| formula | system | functional | remark | final-state (screening) part of the Al 2p3/2 shift (relative to the substrate's own line) [eV] |
|---|---|---|---|---|
| F-covered AlN(0001) (3 F per 4 topmost Al) | surface Al atom (bonded to F and 3 N; 1.7 Å below the adsorbate-free surface's top heavy atom) beside intact adsorbed HBr, coverage 1.00 per nm² | r2SCAN ΔSCF on r2SCAN+rVV10 geometries | its lab check passed, but had no case like this; the slab has an unscreened polarization field; at best metastable, as a reacted form is lower; a bond of the surface opens | 0.41 |